DFT results

Crystal & Case & Method & Remark & Result \\
\hline
(101) face of alpha-cristobalite SiO2 carrying 4.9 hydroxyls per square nanometre as single silanols & surface O atom (bonded to H and Si, and to Hf of the adsorbate; level with the adsorbate-free surface's top heavy atom) beside the adsorbed product of the step O-Hf(OMe)3* + H2S → O-Hf(OMe)2(SH)* + MeOH (earlier: Hf(OMe)4 monomer binds at O-H and loses OMe as MeOH), θ = 0.61 nm⁻² & r2SCAN on r2SCAN+rVV10 geometries & the product may have lower forms & Bader effective charge of oxygen in the ground state -1.48 e; Q_Bader of O (final state, incl. core-hole charge) -1.03 e \\
(110) face of bare tantalum & ordered monolayer of the phosphonic acid C6H7O3P (R-PO(OH)2 → RPO3H* + ½ H2, R = phenyl), coverage 4.35 molecules nm⁻², 2 per surface cell & optB88-vdW on rev-vdW-DF2 geometries & not checked against measurements; noisy by about 0.05 eV & substrate work function before coating 4.99 eV \\
gas-phase reaction e + SiBrI3 → SiI3 + Br⁺ + 2e & - & B2GP-PLYP-D3(BJ)//ωB97X-D3(BJ) & not checked against measurements & 0 K thermochemical threshold energy 15.19 eV \\
non-crystalline Ga2O3 & O atom (bonded to 3 Ga; 2.84 Å from the defect) at interstitial H (charge -1; as H on metal; nearest metals Ga at 1.6 Å, Ga at 2.1 Å, Ga at 2.8 Å, Ga at 2.8 Å and Ga at 3.5 Å) & r²SCAN & not checked against measurements; a learned potential made the glass; usually not the lowest form at this charge; without the cell's charged background, about 0.2 eV higher per unit of positive charge; with the core hole its sign may differ & ΔE_B(O 1s, initial state) with respect to the pristine-film O average -0.48 eV; defect-induced initial-state shift in the O 1s binding energy of the same atom -0.07 eV \\
surface-hydroxylated m-HfO2(-111) (2.3 OH_t and 2.3 OH_br per nm²) & C atom (in C13H17Hf; bonded to 3 H and C; one of 2 alike) of the adsorbed product of the step O-H* + Hf(MeCp)2Me(OMe) → O-Hf(MeCp)2Me* + MeOH, θ = 0.76 nm⁻² & r2SCAN ΔSCF on r2SCAN+rVV10 geometries & not checked against measurements; the product may have lower forms & core-level C 1s binding-energy shift (relative to C bonded to 3 H and C in gaseous Hf(MeCp)2Me(OMe)) -0.67 eV; initial-state part of the C 1s shift (relative to C bonded to 3 H and C in gaseous Hf(MeCp)2Me(OMe)) 0.55 eV; final-state (screening) part of the C 1s shift (relative to C bonded to 3 H and C in gaseous Hf(MeCp)2Me(OMe)) -1.22 eV \\
the aqueous reaction H2O + GeH(SiH3)3 → GeH(OH)(SiH3)2 + SiH4 & undissociated molecules at 1 mol/L in pure water, no explicit solvent & ωB97M-V/C-PCM//B3LYP-D4 & checked against only a few measurements & Gibbs free energy of reaction at 25 °C 6.5 kJ/mol \\
He + Te system (two neutral atoms in free space) & lowest state found, impact parameter b = 0, vs. E_cm & scalar-relativistic Hartree-Fock & not checked against measurements & minimum internuclear distance at a collision energy of 1 eV 2.120 angstrom; minimum internuclear distance at a collision energy of 3 eV 1.617 angstrom; minimum internuclear distance at a collision energy of 10 eV 1.203 angstrom; minimum internuclear distance at a collision energy of 30 eV 0.948 angstrom; minimum internuclear distance at a collision energy of 100 eV 0.689 angstrom; minimum internuclear distance at a collision energy of 300 eV 0.4663 angstrom \\
CH2CHCH2O* + O* → CH2CHCHO* + OH* on Cu(111) & - & rev-vdW-DF2 & not checked against measurements & Δ_rE for separately adsorbed species -0.39 eV \\
conversion of the ring species cyclo[C(CH2CH3)CH2CH2CH2CH2]* to cyclo[C(CH2CH3)CH2CH2CH2CH]* with release of H* onto Ni/Si-terminated NiSi(111) & - & RPBE//rev-vdW-DF2 & - & E_a from the adsorbed reactant 1.46 eV \\
Al2O3/Al0.25Ga0.75N(0001) interface & N atom (bonded to 2 Al at 1.88 to 1.90 Å and 2 Ga at 1.95 to 1.98 Å; 1.0 Å into the Al0.25Ga0.75N from the interface at the N face (000-1) of Al0.25Ga0.75N) in a stack & HSE06 & one small model of the interface; the glass has partly ordered & IAO atomic charge of nitrogen in the electronic ground state -0.97 e \\
Te + La system (two neutral atoms in free space) & lowest potential curve found, separated-atom asymptote set to zero & scalar-relativistic MP2 & not checked against measurements & E_int at R = 0.9 Å 509.0 eV; E_int at R = 1 Å 332.7 eV; E_int at R = 1.1 Å 225.0 eV; E_int at R = 1.2 Å 156.3 eV; E_int at R = 1.3 Å 109.7 eV; E_int at R = 1.4 Å 76.99 eV \\
substitutional As at a Si dangling-bond site back-bonded to three N atoms near the SiO2/Si3N4 interface & within non-crystalline Si3N4, 2.0 Å from interface no. 1 & HSE06 & one site in one model; a metastable level; the defect moves or rebonds away from this site; this method missed its lab check & trap energy E_T − E_V for the -1/-2 transition, with respect to the a-Si3N4 valence band 3.09 eV \\
gas-phase negative ion formation via e⁻ + AsOI → AsI⁻ + O & - & r2SCAN-D4//ωB97X-D3(BJ) & not checked against measurements & 0 K thermochemical threshold energy 3.61 eV \\
NiCl2(10-14) & reaction Ni* + Cl* + H(Me2amd)(g) → Ni(Me2amd)* + HCl(g) (Me2amd = N,N'-dimethylacetamidinate) at a top Ni atom (originally bonded to 5 Cl), 1.44 nm² cell & r2SCAN+rVV10 & not checked against measurements & ΔE_uptake of the ligand 0.05 eV \\
single Mo adatom on the Ru(0001) surface whose outermost layer is one-quarter Ga & - & PBEsol & the added element's arrangement is assumed & shortest distance to an Ru atom at the most stable adsorption site 2.32 angstrom; adsorption height at the most stable site, measured from the clean surface's topmost atom 1.43 angstrom; QTAIM (Bader) charge at the minimum-energy site 0.46 e; absolute value of the Hirshfeld-projected spin moment on the adatom, most stable site 0.00 Bohr magnetons \\
solid Zr(C5H5)2(Me)Cl & crystalline molecular solid, P21/c, 4 formula units per primitive unit cell, crystallographic disorder removed in the model & r2SCAN+rVV10//rev-vdW-DF2 & the same calculation in rev-vdW-DF2 missed its lab check on differences between like compounds & E_sub (no ZPE or thermal corrections) 107.5 kJ/mol; enthalpy of sublimation at 298 K, estimated as the static sublimation energy minus 2RT 102.5 kJ/mol \\